{"formula": "Mn-Rh-Ga compound MnRh3Ga2", "sg": "P-3m1", "xc": "HSE06", "net magnetic moment μ [μ_B/atom]": 0.80}
{"formula": "zirconium titanium selenide (ZrTi2Se6)", "sg": "C2/m", "case": "freestanding sheet, 1 layer", "xc": "rVV10", "cleavage energy E_cl [J/m2]": 0.37}
{"formula": "NbWSe3Te", "sg": "P3m1", "xc": "r2SCAN", "electronic DOS in a window of about ±0.4 eV centered on the Fermi energy [states/eV per atom]": 0.468}
{"formula": "Sc4AgZn", "sg": "P4/mmm", "case": "(110) surface, 6.9 Å film", "xc": "r²SCAN+rVV10", "vacuum work function [eV]": 3.27}
{"formula": "Ti-Ta-Co-Cu compound TiTa3Co7Cu", "sg": "P3m1", "case": "neutral vacancy on the Co sublattice (next to 6 Co), 36-atom cell", "xc": "r2SCAN", "remark": "doubtful", "electronic DOS in a window of about ±0.4 eV centered on the Fermi energy [states/eV per atom]": 1.071, "spin polarization near E_F [%]": -7.08, "net spin magnetic moment per cell [μ_B]": 29.9, "max. atomic spin moment m_s [μ_B]": 1.676}
{"formula": "NaPSe3", "sg": "P-1", "xc": "PBEsol", "remark": "doubtful", "reciprocal of the direction-averaged inverse hole effective mass [mₑ]": 0.541}
{"formula": "Ta-Au compound TaAu5", "sg": "C2/m", "xc": "HISS", "calculated bandgap [eV]": 0.00}
{"formula": "ZnGeH6", "sg": "R-3", "xc": "r2SCAN", "lattice constant a [Å]": 4.848, "unit-cell parameter c [Å]": 11.88}